crystal, space group, functional, energy of formation [eV/atom]
BaPt₂B₂, I4/mmm, r²SCAN, -0.43